We ran r²SCAN+rVV10 on Mo(In) in zinc-blende InSb and found that its distance from the Mo atom to its nearest neighbour, Sb (charge +1) is 2.69 Å and its displacement of the Mo atom from the lattice site (charge +1) is 0.11 Å.